Computed values

TiTa2 (P-3m1) by r2SCAN => enthalpy of formation 0.05 eV atom⁻¹
MgZrHg6 (Fm-3m) by anisotropic Eliashberg theory in PBEsol => superconducting critical temperature T_c (anisotropic Migdal–Eliashberg) 1.1 K
Nb2VRu (P4/mmm), element: V by PBE => V_zz(V) -2.15 10²¹ V/m², asymmetry parameter of the electric field gradient at the vanadium site 0.00, ⁵¹V quadrupolar coupling constant 2.71 MHz, highest pure quadrupole resonance frequency of V-51 0.58 MHz
LiBr3·2H2O (P2/m) by r2SCAN+rVV10 => V/N 17.0 Å3/atom
Rb2AgBiBr6 (I4/m) by r2SCAN+rVV10 => minimum optical vibrational frequency 14 cm-1, wavenumber of the highest vibrational mode at the Brillouin zone center with TO–LO splitting 179 cm-1, frequency ω for in-phase motion of rubidium and its periodic copies 56 cm-1
ZrCu2Be3 (P6/mmm) by r2SCAN => line resistivity at 8 nm linewidth and 300 K (square cross-section, r2SCAN) 17.0 μΩ-cm
NaPbLaF6 (P3) by r2SCAN+rVV10 => net spin moment 0.00 μ_B/atom
Sb(SO4)Cl (P-1) by r2SCAN+rVV10 => enthalpy of formation -1.35 eV atom⁻¹